DFT results

Hf3Zr9O4 (space group R32) by DFT-r2SCAN -> volumetric mass density 8.30 g/cm^3, signed distance to the hull of all other phases (positive above) 4 meV/atom, atomization energy per atom 6.61 eV per atom, density of states at the Fermi level 0.35 per eV per atom